HSE06 run on Sr2HfS4 (Pbam), (100) surface, 10.9 Å film finished: surface energy σ = 0.8 J/m2
r2SCAN run on Ti4CuBi2 (I4/mcm), (100) face, t_film = 10.5 Å finished: surface energy σ = 1.3 J/m2
r2SCAN run on MgSn5Te6 (C2/m), (010) surface, 13.2 Å film finished: surface energy σ = 0.2 J/m2
PBEsol run on Ba2InO4 (I4/mmm), (001) surface, 19.8 Å film finished: surface energy σ = 0.5 J/m2